First-principles data

An O atom (bonded to H and O, and to Hf of the surface; donating an H bond to O) of intact adsorbed H2O2 on hydroxylated m-HfO2(-111) with terminal and bridging OH coverages of 2.3 and 2.3 nm⁻² (adsorbed at an areal density of 0.76/nm²) was studied in HSE06 ΔSCF on r2SCAN+rVV10 geometries (remark: its lab check passed, but had no case like this; less sure, as electrons probably drifted into a level that the hole pulls down), where its E_B(O 1s) (adsorbate-free surface E_vac = 0, calibrated to one experimental line) equals 538.83 eV and its O 1s chemical shift referenced to the substrate's own O 1s line equals 3.64 eV.
Within PBEsol ΔSCF on r2SCAN+rVV10 geometries, a surface O atom (bonded to Si, and to Hf of the adsorbate; 0.3 Å below the adsorbate-free surface's top heavy atom) beside the adsorbed product of the step O-Hf(NEtMe)3* + iPrOH → O-Hf(NEtMe)2(OiPr)* + HNEtMe (earlier: Hf(NEtMe)4 binds at O-H and loses NEtMe as HNEtMe) on SiO2(101) (α-cristobalite, single SiOH: 4.9 nm⁻²) (adsorbed at an areal density of 0.61/nm²) (remark: its lab check passed, but had no case like this; the product may have lower forms) is found to have an E_B(O 1s) (adsorbate-free surface E_vac = 0, calibrated to one experimental line) of 536.40 eV and an O 1s chemical shift referenced to the substrate's own O 1s line of -1.55 eV.
Within PBEsol ΔSCF on r2SCAN+rVV10 geometries, an O atom (in C6O6W; bonded to C; 4.3 Å above the adsorbate-free surface's top heavy atom; one of 4 alike) of reacted W(CO)6 (turned into C6H2NO6W (with NH2 from the slab, on Si)) on (0001) face of beta-Si3N4 bearing 6.0 NH2 and 6.0 NH species per square nanometre (adsorbed at an areal density of 0.67/nm²) (remark: its lab check passed, but had no case like this; other products may be lower) is found to have an E_B(O 1s) (adsorbate-free surface E_vac = 0, calibrated to one experimental line) of 537.20 eV.
A surface O atom (bonded to 3 Ti, and to Ga of the adsorbate; level with the adsorbate-free surface's top heavy atom) beside intact adsorbed GaEt3 on TiN(111) with a mixed O/OH termination (O:OH = 2:1) filling all sites of the next N layer (adsorbed at an areal density of 1.08/nm²) was studied in PBEsol ΔSCF on r2SCAN+rVV10 geometries (remark: its lab check passed, but had no case like this; an idealized termination), where its E_B(O 1s) (E_F = 0, calibrated to one experimental line) equals 530.66 eV.